First-principles data

Within r²SCAN, Zn3PbHgS3Te2 in Cm, monoclinic (lattice fixed to that of CdHgZn3S3Te2) is found to have a calculated E_gap of 1.2 eV.